An O atom (bonded to 1 In, 1 Ga and 2 Zn at 1.92 to 2.18 Å) in InGaZnO4 in the amorphous phase (defect-free, melt-quenched sample 4) was studied in HSE06 on r²SCAN geometries (remark: such values missed their lab check; a learned potential made the glass; the sign means little, as η is near 1), where its quadrupole coupling C_Q of ¹⁷O equals 1.63 MHz.